We ran r2SCAN meta-GGA on LiTlAlF5 (lithium thallium aluminum fluoride) (space group #9) (element: Al) and found that its electric field gradient Vzz at the Al site is 2.62 10²¹ V/m², its ηQ(Al) is 0.35, its ²⁷Al quadrupolar coupling constant is 9.30 MHz and its ν_NQR of the highest-frequency ²⁷Al line is 2.73 MHz.